DFT results

GGA-PBE predicts that Na₄SiS₄ (sodium orthothiosilicate) (space group P4̄3m) has a density of 2.07 g/cm³ and a cohesive energy of 3.33 eV/atom.
In experiments on AgF (Fm-3m), the cohesive energy is 571 kJ/mol, or 2.96 eV per atom (heats of formation). In experiments on AgF (rock salt (B1), Fm-3m), the density is 7.076 g/cm³. r2SCAN meta-GGA gives AgF (space group C2/c) a density of 7.38 g/cm³, an energy above competing phases of 11 meV/atom and a cohesive energy of 3.02 eV/atom.
As measured, Ru2Si (Pnma) has a density of 9.75 g/cm³ (orthorhombic). r2SCAN meta-GGA gives Ru₂Si (space group Pnma) a density of 9.81 g/cm³, an energy above competing phases of 39 meV/atom, a cohesive energy of 6.15 eV/atom and a states at Fermi level of 0.73 per eV per atom.
r2SCAN meta-GGA gives WZnLi₂O₅ (space group P4/nmm) a density of 5.53 g/cm³, an energy above competing phases of 60 meV/atom and a cohesive energy of 5.17 eV/atom.